crystal & case & theory & remark & result \\
\hline
zincblende gallium arsenide & Se atom occupying an As lattice site neighboring a Cu atom occupying a Ga lattice site, charge -1, atom: Se with 1 Cu at 2.46 Å and 3 Ga at 2.50 Å, part of the defect & PBEsol ΔSCF on r²SCAN geometries & such values missed their lab check, which had only other elements; one k-point can split like atoms by about 0.3 eV & Se 3d XPS chemical shift vs. Se on the As site (q = +1) -0.64 eV \\
zincblende zinc selenide & Li atom occupying a Zn lattice site neighboring an In atom occupying a Zn lattice site, charge 0, atom: Se with 2 Zn at 2.45 Å, 1 Li at 2.49 Å and 1 In at 2.55 Å, 2.5 Å from the defect & HSE06 ΔSCF on r²SCAN geometries & such values missed their lab check, which had only other elements & Se 3d core-level shift (CLS) referenced to the ideal bulk crystal -0.01 eV \\
zincblende indium phosphide & Se atom occupying a P lattice site neighboring a P antisite on the In site, charge +1, atom: Se with 3 In at 2.61 to 2.62 Å and 1 P at 3.12 Å, part of the defect & PBEsol ΔSCF on r²SCAN geometries & such values missed their lab check, which had only other elements; one k-point can split like atoms by about 0.3 eV & Se 3d XPS chemical shift vs. Se on the P site (q = +1) -0.74 eV \\